{"formula": "V7SiAl4C4", "sg": "Aem2, orthorhombic", "case": "far configuration", "xc": "r2SCAN", "minimum distance between the two silicon atoms [Å]": 5.350}
{"formula": "InSc6YSiN7", "sg": "P1, triclinic", "case": "far configuration", "xc": "r2SCAN", "minimum distance between the two silicon atoms [Å]": 5.622}
{"formula": "AlGa7SiAs7", "sg": "P1, triclinic", "case": "far configuration", "xc": "r2SCAN", "minimum distance between the two silicon atoms [Å]": 5.669}
{"formula": "Ni17Si", "sg": "C2/m, monoclinic", "case": "middle pair", "xc": "PBEsol", "minimum distance between the two silicon atoms [Å]": 3.486}